Sm-type Li, (0001) surface plane, d_slab = 7.4 Å | PBEsol | electronic density of states near the Fermi level (within about 0.2 eV) 0.534 states/eV per atom
PtAs in #194 | HISS | electronic density of states near the Fermi level (within about 0.2 eV) 0.408 states/eV per atom | mean carrier speed at the Fermi energy 7.636 10⁵ m/s
Sc₃SiSe₂ in #15, (010) surface plane, d_slab = 5.7 Å | PBEsol | electronic density of states near the Fermi level (within about 0.2 eV) 0.585 states/eV per atom
SrPtIn4 in Cmcm, (110) surface, 13.2 Å film | r2SCAN+SOC | electronic density of states near the Fermi level (within about 0.2 eV) 0.407 states/eV per atom
CaTaN₂ in #166, (112̄0) surface plane, d_slab = 9.4 Å | r2SCAN | electronic density of states near the Fermi level (within about 0.2 eV) 0.231 states/eV per atom
Zr₄N₃ in #139, (100) surface plane, d_slab = 9.1 Å | PBEsol | electronic density of states near the Fermi level (within about 0.2 eV) 0.560 states/eV per atom
WRu₃Si₂ in #123, (101) surface plane, d_slab = 11.0 Å | PBEsol | electronic density of states near the Fermi level (within about 0.2 eV) 0.597 states/eV per atom
VWTaC₃ in #156, (112̄0) surface plane, d_slab = 9.2 Å | HISS+SOC | electronic density of states near the Fermi level (within about 0.2 eV) 0.202 states/eV per atom